| Compound | Space group | Method | Result |
|---|---|---|---|
| InZn2PdSc4 | R-3m, No. 166 | r²SCAN | second-order elastic constant C11 152 GPa; second-order elastic constant C12 64.6 GPa; second-order elastic constant C13 45.0 GPa; second-order elastic constant C33 172 GPa; second-order elastic constant C44 38.2 GPa; second-order elastic constant C14 -16.4 GPa |
| Ga2Zn3Sr2 | C2/m, No. 12 | r²SCAN | second-order elastic constant C46 4.8 GPa |
| Bi2SnPd8 | C2/m, No. 12 | r²SCAN | second-order elastic constant C11 142 GPa; second-order elastic constant C12 112 GPa; second-order elastic constant C13 105 GPa; second-order elastic constant C22 158 GPa; second-order elastic constant C23 128 GPa; second-order elastic constant C33 207 GPa |
| Fe2BaAs2 | I4/mmm, No. 139 | r²SCAN | second-order elastic constant C11 119 GPa; second-order elastic constant C12 26.0 GPa; second-order elastic constant C13 41.6 GPa; second-order elastic constant C33 87.8 GPa; second-order elastic constant C44 35.5 GPa; second-order elastic constant C66 41.7 GPa |
| Zn2O5S | C2/m, No. 12 | r²SCAN | second-order elastic constant C46 16.4 GPa |
| Hf2IrPd | C2/m | r²SCAN | second-order elastic constant C44 53.3 GPa; second-order elastic constant C55 58.1 GPa; second-order elastic constant C66 50.4 GPa; second-order elastic constant C15 4.8 GPa; second-order elastic constant C25 -14.1 GPa; second-order elastic constant C35 0.8 GPa |
| AlCuEr | P-62m, No. 189 | r²SCAN | second-order elastic constant C11 145 GPa; second-order elastic constant C12 56.3 GPa; second-order elastic constant C13 78.1 GPa; second-order elastic constant C33 123 GPa; second-order elastic constant C44 71.8 GPa |
| C6H14CuN4O12 | P-1 | r2SCAN+rVV10 | second-order elastic constant C45 -3.6 GPa; second-order elastic constant C46 1.2 GPa; second-order elastic constant C56 1.6 GPa |
| BiSc2Te | R3m, No. 160 | r2SCAN+rVV10 | second-order elastic constant C11 104 GPa; second-order elastic constant C12 36.9 GPa; second-order elastic constant C13 47.8 GPa; second-order elastic constant C33 115 GPa; second-order elastic constant C44 44.0 GPa; second-order elastic constant C14 -9.8 GPa |
| AgPtSc2 | Fm-3m, No. 225 | r²SCAN | second-order elastic constant C11 162 GPa; second-order elastic constant C12 99.7 GPa; second-order elastic constant C44 45.7 GPa |
| SrMgSnP2O8 | P-1, No. 2 | r²SCAN | second-order elastic constant C11 79.0 GPa; second-order elastic constant C12 31.0 GPa; second-order elastic constant C13 20.2 GPa; second-order elastic constant C22 74.7 GPa; second-order elastic constant C23 24.8 GPa; second-order elastic constant C33 71.8 GPa |
| Pd4ZrCa3 | P4/mmm, No. 123 | r²SCAN | second-order elastic constant C11 108 GPa; second-order elastic constant C12 67.5 GPa; second-order elastic constant C13 47.1 GPa; second-order elastic constant C33 114 GPa; second-order elastic constant C44 27.6 GPa; second-order elastic constant C66 32.7 GPa |